DFT results

CaMg2Sb2 [P-3m1], (10-11) surface, 14.2 Å film / SevenNet-0 (machine-learned potential) / surface energy: 0.54 J/m^2